According to r2SCAN, Ga2FeMn5 (P-4m2) has a magnetic moment of 0.37 μB/atom. At the r2SCAN level, Zn2SiO4 (zinc silicate) (Pc) shows a magnetic moment of 0.00 μB/atom.